Calculations on RhPt3Sb8(0001) (R-3) (11.1 Å film) with DFT (PBEsol) yield a N(E) within ~0.2 eV of EF of 0.479 states/eV per atom. With DFT (r2SCAN), we obtain for Mg2Sc2Zr(001) (I4/mmm) (11.0 Å film) a N(E) within ~0.2 eV of EF of 0.940 states/eV per atom. Calculations on the (11-20) surface of Hf2ZrC2N (P-3m1) (8.1 Å film) with DFT (r2SCAN) yield a N(E) within ~0.2 eV of EF of 0.224 states/eV per atom. Calculations on Y2RhZn6(11-20) (P-3m1) (5.6 Å film) with DFT (LDA) yield a N(E) within ~0.2 eV of EF of 0.648 states/eV per atom. Calculations on NiSi(100) (Pmmn) (7.4 Å film) with DFT (r2SCAN) yield a N(E) within ~0.2 eV of EF of 0.456 states/eV per atom. With PBEsol+SOC, we obtain for MoCr3Rh4(100) (I4/mmm) (3.7 Å film) (remark: not the ground state; doubtful) a N(E) within ~0.2 eV of EF of 1.676 states/eV per atom, a largest atomic spin magnetic moment of 2.721 Bohr magnetons and a max. abs. orbital moment on a single atom of 0.025 Bohr magnetons. Calculations on HfCoGe2(100) (P4/nmm) (11.3 Å film) with DFT (r2SCAN) yield a N(E) within ~0.2 eV of EF of 0.480 states/eV per atom. Calculations on TaGe(001) (P213) (5.1 Å film) with r²SCAN+SOC yield a N(E) within ~0.2 eV of EF of 0.558 states/eV per atom. With hybrid DFT (HSE06), we obtain for PtNi3 (I4/mmm) a N(E) within ~0.2 eV of EF of 0.402 states/eV per atom, a spin polarisation near the Fermi level of -55.03 % and a largest atomic spin magnetic moment of 1.115 Bohr magnetons. Calculations on CrRu2(100) (Pnma) (5.1 Å film) with DFT (r2SCAN) yield a N(E) within ~0.2 eV of EF of 1.108 states/eV per atom. With HSE12, we obtain for Ta5Mo(100) (C2/m) (9.8 Å film) a N(E) within ~0.2 eV of EF of 0.592 states/eV per atom. With hybrid DFT (HSE06), we obtain for HfGeTe(100) (P4/nmm) (9.6 Å film) a N(E) within ~0.2 eV of EF of 0.215 states/eV per atom.